Simulation summary

| formula | space group | method | remark | formation energy referenced to the Pn-3m phases of Cu2O and Cu2Se [meV atom⁻¹] |
|---|---|---|---|---|
| Cu8SeO3 | F-43m | MACE-MPA-0+D3(BJ) (machine-learned potential) | doubtful: the cell and its end members may not have kept one structure | 104.8 |
| Cu8Se3O | F-43m | MACE-MPA-0+D3(BJ) (machine-learned potential) | doubtful: the cell and its end members may not have kept one structure | 90.61 |